At the r2SCAN level, the recoil ejection of H2O from the surface of hydroxylated monoclinic HfO2(-111), with 2.3 terminal OH, 2.3 bridging OH and 2.3 H2O per nm² (1.31 nm² cell, 0 K, initial velocity along the outward normal given to the whole H2O unit, which is anchored by 1 O-Hf bond and whose O sits 0.25 Å below the top atom) shows a length of its O-Hf bond to the surface (before the kick) of 2.28 Å, a mean O-H bond length within the group (before the kick) of 0.99 Å, a total Bader charge of the group (before the kick) of 0.02 e, a Bader charge of the kicked O (before the kick) of -1.38 e and a mean Bader charge of the Hf bonded to it (before the kick) of 2.65 e.